Calculated properties

Sr2SiS4 [P21/m], (10-1) surface | DFT (r2SCAN) (remark: about 0.7 eV more on a face of like energy) | semilocal ionisation energy: 4.67 eV | semilocal electron affinity: 1.27 eV
Be$_{2}$SeS [#115], (112) slab | DFT (r2SCAN) | semilocal ionisation energy: 6.34 eV | semilocal electron affinity: 3.37 eV